Simulation summary

DFT (r2SCAN) predicts that a Ga atom (bonded to 4 O; 3.93 Å from the defect) at an O vacancy holding one H (charge -1; as H on metal; the missing O was bonded to 1 In and 2 Zn; nearest metals Zn at 1.9 Å, In at 2.2 Å, Zn at 2.4 Å, Ga at 3.0 Å and Zn at 3.5 Å) in amorphous InGaZnO4 (a-InGaZnO4) (remark: not checked against measurements; a learned potential made the glass; metals trap two of the electrons, and in HSE06 such forms are almost never as stable as charge +1; without the cell's charged background, about 0.2 eV higher per unit of positive charge; with the core hole its sign may differ) has an initial-state Ga 1s binding energy relative to the average for gallium in the defect-free film of 0.25 eV and an initial-state gallium 1s core-electron binding energy minus that of the same atom without the defect of -0.14 eV.
optB88-vdW//rev-vdW-DF2 gives breakdown of Ti(NH)Br3 already adsorbed on N/Ti-terminated TiN(100) into TiBr3* and NH* (remark: this method puts whole depositions too far uphill) a ΔE_rxn (species adsorbed separately) of 1.94 eV.
B2GP-PLYP-D3(BJ)//ωB97X-D3(BJ) gives the gas-phase dissociation InCpMe → InMe + Cp (remark: not checked against measurements) an energy required to break the bond at T = 0 K of 1.25 eV.
HSE06 on r²SCAN+rVV10 geometries predicts that monolayer HfSe2 on a polar monolayer of α-In2Se3-type In2S3 (1×1 on 1×1 cells, the polar layer strained to fit, the polar layer's dipole towards HfSe2, which lies on its fourfold side) (remark: not checked against measurements) has a calculated electronic band gap of 0.97 eV.
r²SCAN + Landauer transport predicts that the fcc Rh(111) / fcc Al(111) junction (listed from the bottom up, strained by up to 2.6%, close-packed rows parallel) (remark: this method missed its lab check; an idealized interface; it has moments that may be an artifact) has an area-specific resistance of 0.641 fΩ m², an average probability that an electron coming from the lower Rh is reflected of 61.9 %, a mean probability of electron backscattering into the upper Al for incidence from that side of 43.8 % and an area-normalized Landauer conductance of 0.8249 ×10¹⁵ S/m².
DFT (r2SCAN) predicts that an In atom (with a share of the trapped electrons; neighbours O at 2.14, 2.18, 2.18 and 2.35 Å; nearest metal In at 2.80 Å; 4.04 Å from the defect) at interstitial H (charge -1; as a hydroxyl; nearest metals In at 2.6 Å, In at 2.7 Å, Zn at 2.8 Å, Ga at 2.8 Å and Zn at 3.2 Å) in a-In–Ga–Zn–O with cation ratio In:Ga:Zn = 2:1:1 (remark: such values missed their lab check, which had only other elements; a learned potential made the glass; it may ionize in a larger cell; metals trap two of the electrons, and in HSE06 such forms are almost never as stable as charge +1) has a C_Q(¹¹⁵In) of -207 MHz and an asymmetry parameter η of the electric field gradient tensor of 0.76.
r²SCAN + dilute-defect thermodynamics predicts that antisite Al on the Mo sublattice in cubic Mo-Al compound Mo3Al (space group Pm-3n) (remark: not checked against measurements) has an effective E_f of the defect in stoichiometric material at low T of 1.38 eV.
ωB97X-D3(BJ) gives the saddle point for the gas-phase Rh(CH2CHCH2)(CO)2 + SiH4 → Rh(SiH3)(CO)2 + CH3CHCH2 silylation reaction (singlet path, step 1 of 2) a length of the Rh–C bond that is cleaved in the reaction of 2.16 Å, a MBO of the Rh–C bond that breaks in the reaction of 1.70, a length of the H–Si bond that is cleaved in the reaction of 1.56 Å, a MBO of the H–Si bond that breaks in the reaction of 0.70, a r(Rh–Si) for the bond made in the reaction of 2.73 Å and a Mayer bond order of the Rh–Si bond formed in the reaction of 0.32.
LAK ΔSCF on r²SCAN geometries predicts that a Pt atom (bonded to 12 Pt at 2.71 to 2.83 Å; 4.5 Å into the electrode from the electrode's outer plane) in a stack of amorphous Al2O3 MIM capacitor with Pt(111) electrodes (remark: atoms' shifts narrowly missed their lab check; one small model of the interface) has a Pt 4f core-level shift relative to the mean binding energy inside the electrode of 0.01 eV.
r²SCAN+rVV10 gives the reaction P=O + NH3 → P(NH2)-OH of one molecule with one P=O bond in borophosphosilicate glass (BPSG) with 3 B and 2 P atoms per 14 Si atoms (Si28B6P4O75 cell) (at one 1.46 Å bond picked for a low product, with the attacked P bonded to 4 O, and the double bond's O to 1 P, at the transition state) (remark: the glass is a bond-switching model) a net atomic charge on the attacked P (Bader) of 3.72 e, a double-bond O Bader charge of -1.42 e, a QTAIM charge of the molecule's N atom of -1.46 e and a Bader charge q(H) of the transferred atom of 0.58 e.
DFT (r2SCAN) predicts that a Fe dopant on a Hf site in baddeleyite-type hafnium oxide (net spin 5 μB at charge -1 and 4 μB at charge -2) (remark: such values missed their lab check) has a full width at half maximum of the emission band at 0 K for electron capture at charge -1 of 0.51 eV.
RPBE + dilute-defect thermodynamics gives antisite Cu on the Al sublattice in orthorhombic Cu-Al compound Cu3Al (space group Pmmn) (with the a axis shorter than b) (remark: not checked against measurements) an effective formation energy at 300 °C in the stoichiometric crystal of 0.32 eV, an Arrhenius formation energy at 300 °C in Al-rich material (0.2 at.% excess Al) of 0.58 eV and an Arrhenius formation energy at 300 °C in Cu-rich material (0.2 at.% excess Cu) of 0.07 eV.
transition-state theory on ωB97M-V//r²SCAN+rVV10 predicts that the reaction BCl3 → BCl2* + Cl* (opening one of the surface's Si-Si bonds) on H-terminated Si(100)-(2×1), one H per surface dimer atom (1.18 nm² cell, gas at 10 Pa) (remark: r2SCAN+rVV10 missed its lab check on sticking probabilities; with estimated vibrations) has a base-10 logarithm of the unimolecular rate constant from the adsorbed state in s⁻¹ at 250 °C of -7.9.
transition-state theory on ωB97M-V//r²SCAN+rVV10 with a CCSD(T) cluster correction predicts that the reaction H2(g) + Cl* → H* + HCl(g) (exchange with a surface group; the two bonds swap partners) at a surface Ge atom on chlorine-covered germanium (110) surface (1.36 nm² cell) (remark: not checked against measurements; a higher saddle may lie on the way; includes the strain of a crowded layer) has a log rate (base 10, s⁻¹ per free site) with the gas at 1 Torr as the initial state, at 300 °C of -14.2, a log rate (base 10, s⁻¹ per free site) with the gas at 1 Torr as the initial state, at 400 °C of -11.5 and a log rate (base 10, s⁻¹ per free site) with the gas at 1 Torr as the initial state, at 500 °C of -9.5.
RPBE gives Al on Si's site in B20 CoSi (space group P213) (remark: not checked against measurements) a relaxation volume ΔV_rel of 2.5 Å³, a biaxial strain coefficient of the formation energy, (001) plane, tensile strain positive of -39 meV/% and a strain derivative of the defect formation energy under uniaxial tension along [100] of -14 meV/%.
scalar-relativistic r²SCAN gives the yttrium–antimony neutral-atom pair in isolation (lowest electronic state found, relative to the separate atoms) (remark: not checked against measurements) an interatomic potential at 1.3 Å of 76.52 eV, an interatomic potential at 1.4 Å of 52.17 eV, an interatomic potential at 1.5 Å of 35.52 eV, an interatomic potential at 1.6 Å of 24.18 eV, an interatomic potential at 1.8 Å of 10.47 eV and an interatomic potential at 2 Å of 3.271 eV.
transition-state theory on r²SCAN+rVV10 predicts that the reaction O-H* + HfCp(NMe2)3 → O-Hf(C5H5)(NMe2)2* + HNMe2 (HfCp(NMe2)3 = (cyclopentadienyl)tris(dimethylamido)hafnium) at a full inhibitor layer of benzotriazole (bound by benzotriazole + OH* → C6H4N3* + H2O; 2.1 per nm²), less one molecule per cell, on amorphous SiO2 with 4.1 OH/nm² (1.45 nm² cell, gas at 10 Pa) (remark: not checked against measurements; from a constrained structure, not a true saddle; one patch of a glass that a learned potential made; the reference layer relaxed to a lower form; the slab has a lower form; with estimated vibrations) has an Arrhenius activation energy of the reaction from the adsorbed state at 250 °C of 0.07 eV, a log10 A (s⁻¹), reaction from the adsorbed state, 250 °C of 10.2, a base-10 logarithm of the unimolecular rate constant from the adsorbed state in s⁻¹ at 250 °C of 9.6, a log10 of the rate constant of the reverse reaction in s⁻¹ at 250 °C of 6.4 and a log10 γ (γ = reaction probability per collision) at 250 °C of -1.4.
rev-vdW-DF2 predicts that Ti(CH3)* on Al-terminated Al3Ti(110) (remark: this method missed its lab check) has a formation energy w.r.t. Ti(s) + CH4(g) + H2(g) of 0.72 eV.
rev-vdW-DF2 gives one Ti dopant at a first-layer Cu lattice site of the Cu(110) slab a h_Ti above the clean-surface top atomic plane of 0.16 Å, a Ti displacement from the ideal lattice site of 0.16 Å, a nearest-neighbor Ti–Cu distance of 2.57 Å, a net Bader charge of Ti of 1.10 e and a maximum displacement of the host atoms of 0.05 Å.
collision-limit rate theory on r²SCAN-D4//ωB97X-D3(BJ) predicts that the gas-phase ligand exchange ZnCl2 + SiH3N(CH3)2 → Zn(N(CH3)2)Cl + SiH3Cl (remark: not checked against measurements; no saddle was found, and the real rate may be far lower) has a log10 k_∞ at 100 °C (upper limit, k_∞ in cm³ molecule⁻¹ s⁻¹) of -18.8, a log10 k_∞ at 200 °C (upper limit, k_∞ in cm³ molecule⁻¹ s⁻¹) of -16.7, a log10 k_∞ at 300 °C (upper limit, k_∞ in cm³ molecule⁻¹ s⁻¹) of -15.4 and a log10 k_∞ at 400 °C (upper limit, k_∞ in cm³ molecule⁻¹ s⁻¹) of -14.5.
r²SCAN+rVV10//rev-vdW-DF2 predicts that the elementary step SiCl2F2* → SiCl2F* + F* on the Ni-terminated (100) surface of δ-Ni2Si (axes b < a < c) (remark: the same calculation in rev-vdW-DF2 missed its lab check; the path may rise further; only an estimate, as no saddle converged; further bonds break past the saddle) has a barrier height from the adsorbed reactant to the transition state of 0.06 eV and a transition-state energy referenced to the vapor-phase reactant of -0.90 eV.
r²SCAN+rVV10 gives zinc blende GaN with Zn on 4.17% of the cation sites and Si on 4.17% of the cation sites (stress-free, one quasi-random Ga44Zn2Si2N48 cell) a volume/cation of 22.46 Å³.
scalar-relativistic r²SCAN gives an isolated pair of neutral Ni and Zn atoms (lowest electronic state found, positive if the Zn end is positive) a dipole moment with the atoms 0.6 Å apart of -0.15 D, a dipole moment with the atoms 0.7 Å apart of -1.07 D, a dipole moment with the atoms 0.8 Å apart of -1.82 D, a dipole moment with the atoms 0.9 Å apart of -1.18 D, a dipole moment with the atoms 1 Å apart of -0.40 D and a dipole moment with the atoms 1.1 Å apart of -0.26 D.
r²SCAN-D4//ωB97X-D3(BJ) gives gaseous BBr3(py) (name: tribromo(pyridine)boron) (remark: not checked against measurements) a vertical ionisation energy (VIE) of 8.62 eV, an adiabatic ionization energy (AIE) of 8.51 eV, an electron affinity at the fixed neutral geometry of 1.16 eV, an EA_ad of 1.62 eV and a first VDE of the corresponding monoanion of 1.80 eV.